First-principles data

1. ordered W0.5Mo0.5TeO6 [P4/mmm]: DFT (PBE) (remark: doubtful: it includes the strain energy of another functional's geometry) enthalpy of mixing ΔH_mix from the P4/mmm end members W3MoO12 and Te3MoO12 -31.04 meV per atom